r2SCAN+rVV10 gives HfI4 adsorbed on a full inhibitor layer of butylphosphonic acid (bound by BuPO3H2 + OH* → PC4H10O3* + H2O; 3.4 per nm²), less one molecule per cell, on amorphous SiO2 with 4.1 OH/nm² (1.45 nm² supercell) (remark: one patch of a glass that a learned potential made; the slab has a lower form) a d(Hf_mol···O_inh), shortest of 2.09 Å, a z(Hf, precursor) − z(top heavy atom, undisturbed layer) of -2.5 Å and a net Bader charge of the adsorbed molecule of 0.01 e.